First-principles data

Calculations on tetragonal Y<sub>2</sub>IrIn<sub>8</sub> (P4/mmm) with r²SCAN yield a formation energy of -0.5 eV per atom. With r²SCAN, we obtain for CoRh2Pt (P4/mmm) a formation energy of -0.1 eV per atom.